## amorphous HfO$_{2}$ surface with 6.7 F atoms per nm², reaction F* + Hf(MeCp)2Me(OMe) → Me* + Hf(MeCp)2F(OMe) (Hf(MeCp)2Me(OMe) = methoxo(methyl)bis(methylcyclopentadienyl)hafnium), simulation cell cross-section 1.19 nm²
r²SCAN+rVV10 results
remark: not checked against measurements; one patch of a glass that a learned potential made; the slab has a lower form
reaction energy with the products still adsorbed, referenced to the separated reactants: -1.19 eV
overall energy change of reaction from isolated reactants to isolated products: 0.12 eV
E$_{des}$ of the gaseous product: 1.31 eV

## clean TiN(100), reaction [C4H9S]* + InMe3 → Me* + [C4H9S]InMe2 (InMe3 = trimethylindium) at a full inhibitor layer of butanethiol (bound by BuSH → C4H9S* + ½ H2; 5.6 per nm²), simulation cell cross-section 1.78 nm²
r²SCAN+rVV10 results
remark: not checked against measurements; other bonds change too; the reference layer relaxed to a lower form
overall energy change of reaction from isolated reactants to isolated products: 1.13 eV

## amorphous SiO$_{2}$ surface bearing 4.1 OH groups per nm², reaction O-H* + SiH2I2 → O-SiHI2* + H2 at a full inhibitor layer of (dimethylamino)trimethylsilane (bound by SiMe3(NMe2) + H* → SiC3H9* + C2H7N; 2.8 per nm²), less one molecule per cell,, simulation cell cross-section 1.45 nm²
HSE06-D3(BJ)//r²SCAN+rVV10 results
remark: not checked against measurements; one patch of a glass that a learned potential made; the slab has a lower form
reaction energy with the products still adsorbed, referenced to the separated reactants: -0.82 eV
overall energy change of reaction from isolated reactants to isolated products: -0.75 eV